Computed values

We ran r2SCAN meta-GGA on InSBr [P2₁/c] and found that its calculated density is 4.38 g/cc, its signed distance to the hull of all other phases (positive above) is -1 meV/atom and its E_coh is 3.11 eV/atom.